Computed values

Within r²SCAN with HSE06 band edges, the V_W defect in β-tungstic oxide [Pbcn] (remark: further charges may be stable) is found to have a (-2/-6) thermodynamic transition level above the valence band edge of 2.24 eV and a (-2/-6) thermodynamic transition level below the conduction band edge of 0.64 eV.
The Cu_Ba defect in BaCu₆Ge₂S₈ [Pbcm] was studied in HSE06 hybrid DFT, where its (-1/-3) thermodynamic transition level above the valence band edge equals 1.95 eV and its (-1/-3) thermodynamic transition level below the conduction band edge equals 0.14 eV.
Within HSE06 hybrid DFT, the S_O defect in zirconium oxysulfide [P2₁3] (remark: further charges may be stable) is found to have a (+4/+2) thermodynamic transition level above the valence band edge of 0.48 eV, a (+4/+2) thermodynamic transition level below the conduction band edge of 3.06 eV, a (+2/0) thermodynamic transition level above the valence band edge of 0.86 eV and a (+2/0) thermodynamic transition level below the conduction band edge of 2.68 eV.
Within DD-RSH-CAM, the As_Hf defect in hafnium pyroarsenate [P2₁/c] is found to have a (+1/-1) thermodynamic transition level above the valence band edge of 5.35 eV and a (+1/-1) thermodynamic transition level below the conduction band edge of 3.52 eV.
Within r²SCAN+rVV10 with HSE06 band edges, the Mg_In defect in InNa₃Se₆Tm₂ [C2/m] (remark: further charges may be stable; 4f levels left out) is found to have a (0/-1) thermodynamic transition level above the valence band edge of 0.29 eV and a (0/-1) thermodynamic transition level below the conduction band edge of 1.91 eV.
F on Se's site in Cu2MgSiSe3S [Cm] (site 4b at 0.12 0.23 0.74) was studied in DD-RSH-CAM, where its (+1/-1) thermodynamic transition level above the valence band edge equals 1.98 eV and its (+1/-1) thermodynamic transition level below the conduction band edge equals 0.88 eV.
Within r²SCAN with HSE06 band edges, the V_S defect in silver tetrathiophosphate [Pmn2₁] (site 4b at 0.22 0.66 0.57) (remark: further charges may be stable) is found to have a (+2/+1) thermodynamic transition level above the valence band edge of 0.39 eV, a (+2/+1) thermodynamic transition level below the conduction band edge of 1.85 eV, a (+1/0) thermodynamic transition level above the valence band edge of 0.42 eV and a (+1/0) thermodynamic transition level below the conduction band edge of 1.82 eV.
The F_O defect in pyrope garnet Al₂Mg₃O₁₂Si₃ was studied in HSE06 hybrid DFT, where its (+1/-1) thermodynamic transition level above the valence band edge equals 5.58 eV and its (+1/-1) thermodynamic transition level below the conduction band edge equals 1.48 eV.